Simulation summary

| crystal | case | functional | remark | result |
|---|---|---|---|---|
| amorphous HfO2 with 6.7 F per nm² | reaction F* + HfCp(NMe2)3 → NMe2* + Hf(C5H5)F(NMe2)2 (HfCp(NMe2)3 = (cyclopentadienyl)tris(dimethylamido)hafnium), 1.19 nm² cell, gas at 10 Pa | transition-state theory on ωB97M-V//r2SCAN+rVV10 | not checked against measurements; one patch of a glass that a learned potential made; the slab has a lower form | Arrhenius activation energy for product desorption into the gas phase at 250 °C 1.53 eV; log10(k_des/s⁻¹) of the gaseous product at 250 °C 5.6 |
| amorphous WO3, OH coverage 4.1 nm⁻² (native WOx model) | reaction O-H* + MoCl5 → O-MoCl4* + HCl at a full inhibitor layer of acetic acid (bound by AcOH + OH* → C2H3O2* + H2O; 3.4 per nm²), 1.46 nm² slab cell, gas phase at 10 Pa | transition-state theory on HSE06-D3(BJ)//r2SCAN+rVV10 | not checked against measurements; a product has no bond to the surface, and might desorb; a surface atom is drawn up, over an unknown barrier; its electronic state is in doubt; may be too low, as electrons probably enter the slab's coarsely sampled conduction band; one patch of a glass that a learned potential made; with estimated vibrations | Arrhenius activation energy for product desorption into the gas phase at 400 °C 0.26 eV; log10(k_des/s⁻¹) of the gaseous product at 400 °C 12.7 |
| a-SiO2 slab with 4.1 surface OH per nm² | reaction O-H* + Y(MeCp)3 → O-Y(MeCp)2* + MeCpH (Y(MeCp)3 = tris(methylcyclopentadienyl)yttrium), 1.45 nm² slab cell, gas phase at 10 Pa | transition-state theory on ωB97M-V//r2SCAN+rVV10 | not checked against measurements; one patch of a glass that a learned potential made; the slab has a lower form | Arrhenius activation energy for product desorption into the gas phase at 250 °C 0.84 eV; log10(k_des/s⁻¹) of the gaseous product at 250 °C 9.5 |
| amorphous MoO3 with 4.1 OH per nm² (a model of molybdenum's native oxide), carrying the product of Mo(MeCp)(CO)2(NO) → Mo(MeCp)(CO)(NO)* + CO | reaction Mo(MeCp)(CO)(NO)* + H2 → MoH(CO)(NO)* + MeCpH, 1.46 nm² slab cell, gas phase at 10 Pa | transition-state theory on r2SCAN+rVV10 | not checked against measurements; its electronic state is in doubt; one patch of a glass that a learned potential made; the precursor's own reaction is doubtful | Arrhenius activation energy for product desorption into the gas phase at 250 °C 1.07 eV; log10(ν_des / s⁻¹) of the gaseous product at 250 °C 17.9; log10(k_des/s⁻¹) of the gaseous product at 250 °C 7.6 |